{"compound": "SrZrF6", "space_group": "Fm-3m", "method": "DFT (PBEsol)", "Poisson's ratio (Hill average)": 0.335}
{"compound": "La2ZnGa", "space_group": "Pmm2", "method": "DFT (PBEsol)", "Poisson's ratio (Hill average)": 0.310, "longitudinal speed of sound in a polycrystal [km/s]": 3.140, "transverse speed of sound in a polycrystal [km/s]": 1.647, "elastic Debye temperature [K]": 189.0}